tetragonal ordered Mg₀.₂₅Cd₀.₅Zn₀.₂₅Te in I4̄, Al_Zn, in the growth limit that most favours this defect
functional: r²SCAN+rVV10 with HSE06 band edges
formation energy with Fermi level at valence band top (charge +1): -1.14 eV
formation energy with Fermi level at valence band top (charge 0): 0.98 eV
formation energy with Fermi level at valence band top (charge -1): 3.42 eV